Task: estimate the PBE+D3(BJ) result for Mo2S2SeTe [P3m1].
Answer: lowest Γ-point phonon frequency excluding acoustic modes (imaginary reported as negative) 32.80 cm^-1

Q: What does RPBE give for an ultrathin sheet of ZrTe2O8 (on the lattice of ZrMo2O8)?
A: The IP is 8.42 eV.

Q: What does PBE+D3(BJ) give for MoNbSe2Te2 [P-6m2] (remark: doubtful: the cell is unstable against strain in DFT)?
A: The elastic stiffness c11 is 57.51 GPa, the elastic stiffness c12 is 73.74 GPa, the elastic stiffness c13 is 24.59 GPa, the elastic stiffness c33 is 57.33 GPa and the elastic stiffness c44 is 22.24 GPa.

Q: What does HSE06 give for ordered ScGa0.5Al0.5O3 [P-6m2] (+0.8% uniaxial strain along [0001])?
A: The calculated band gap E_g is 4.97 eV.